DFT results

ordered Hf0.75Ti0.25N (space group R-3m), +1.6% (10-10) biaxial strain | PBE | lattice parameter along the a axis 3.156 Å | unit-cell parameter c 31.37 Å | ρ_calc 11.62 g cm⁻³ | average nearest-neighbour interatomic distance 2.229 Å | minimum distance from Hf to its nearest neighbors 2.229 Å | longest Hf–neighbour distance in the first coordination sphere 2.285 Å
Sr3Zr3Sn2C2 (space group P-4m2) | PBEsol | lattice parameter along the a axis 4.827 Å | unit-cell parameter c 9.746 Å | ρ_calc 5.835 g cm⁻³ | average nearest-neighbour interatomic distance 2.555 Å
Ta2NbN3 (space group P-62m), +2% [0001] uniaxial strain | PBEsol | lattice parameter along the a axis 5.165 Å | unit-cell parameter c 5.909 Å | ρ_calc 12.09 g cm⁻³ | average nearest-neighbour interatomic distance 2.076 Å | minimum distance from Ta to its nearest neighbors 2.029 Å | longest Ta–neighbour distance in the first coordination sphere 2.163 Å
BaIn2 (space group P4/nmm), -1.5% [110] uniaxial strain | PBEsol (remark: doubtful: the k-mesh, or the interpolation on it, may be too coarse) | lattice parameter along the a axis 4.893 Å | unit-cell parameter c 8.248 Å | average nearest-neighbour interatomic distance 3.221 Å | minimum distance from In to its nearest neighbors 3.062 Å | longest In–neighbour distance in the first coordination sphere 3.062 Å | ⟨ε_⊥⟩ 0.339 %
ordered Na0.5Li0.5Te (space group P63/mmc), at 1.5 GPa | PBEsol | lattice parameter along the a axis 4.639 Å | unit-cell parameter c 11.52 Å | ρ_calc 4.411 g cm⁻³ | average nearest-neighbour interatomic distance 2.916 Å | Na-site bond length averaged over the 6 nearest neighbours 3.062 Å
La2NP (space group R-3m) | PBE | lattice parameter along the a axis 3.985 Å | unit-cell parameter c 19.93 Å | ρ_calc 5.868 g cm⁻³ | average nearest-neighbour interatomic distance 2.785 Å | minimum distance from N to its nearest neighbors 2.728 Å | longest N–neighbour distance in the first coordination sphere 2.728 Å
PdAu (space group R-3m) | PBEsol | lattice parameter along the a axis 2.817 Å | unit-cell parameter c 13.73 Å | ρ_calc 16.02 g cm⁻³ | average nearest-neighbour interatomic distance 2.807 Å | minimum distance from Au to its nearest neighbors 2.807 Å | longest Au–neighbour distance in the first coordination sphere 2.817 Å
FePdNiPt (space group P4/mmm), -2.4% biaxial strain in the (001) plane | PBEsol | lattice parameter along the a axis 3.685 Å | unit-cell parameter c 7.546 Å | ρ_calc 13.49 g cm⁻³ | average nearest-neighbour interatomic distance 2.561 Å | minimum distance from Ni to its nearest neighbors 2.545 Å | longest Ni–neighbour distance in the first coordination sphere 2.605 Å
Ba2ZrTiO6 (space group P4/mmm), +0.75% uniaxial strain along [110] | PBEsol | lattice parameter along the a axis 4.111 Å | unit-cell parameter c 8.117 Å | ρ_calc 6.171 g cm⁻³ | average nearest-neighbour interatomic distance 2.174 Å | minimum distance from Ba to its nearest neighbors 2.829 Å | longest Ba–neighbour distance in the first coordination sphere 2.949 Å
ZnGaS2Cl (space group P2/m), at 1.5 GPa | PBE | lattice parameter along the a axis 4.019 Å | b-axis lattice constant 3.500 Å | unit-cell parameter c 7.397 Å | ρ_calc 3.811 g cm⁻³ | average nearest-neighbour interatomic distance 2.394 Å | minimum distance from Cl to its nearest neighbors 2.665 Å
ordered Hf0.75Zr0.25O2 (space group P-4m2), -3% (001) biaxial strain | PBE | lattice parameter along the a axis 3.499 Å | unit-cell parameter c 10.64 Å | ρ_calc 9.625 g cm⁻³ | average nearest-neighbour interatomic distance 2.048 Å | minimum distance from O to its nearest neighbors 2.047 Å | longest O–neighbour distance in the first coordination sphere 2.049 Å
ordered Ga0.4Al0.6 (space group C2/m), -1.2% (001) biaxial strain | PBE | lattice parameter along the a axis 9.379 Å | b-axis lattice constant 2.910 Å | unit-cell parameter c 7.127 Å | ρ_calc 4.285 g cm⁻³ | average nearest-neighbour interatomic distance 2.824 Å | minimum distance from Ga to its nearest neighbors 2.815 Å